Simulation summary

According to HSE, Cs2MgZnAg2S4 [C222] has a ΔEf of -1.00 eV/atom.
At the r²SCAN level, a neutral vacant Cd site (site 2 of 2) in tetragonal Cd3CaO4 [#123] (cell size N_atoms = 32) shows an average DOS within approximately ±0.4 eV of the Fermi level of 0.442 states/eV per atom.